Simulation summary

WMoGe2Si2 (Cm) by DFT (PBEsol) (remark: doubtful: it includes the strain energy of another functional's geometry) -> formation energy per atom -0.31 eV per atom
In4GaAsSb4 (R-3m), at 2 GPa by DFT (PBEsol) -> mean atomic volume 24.8 A^3/atom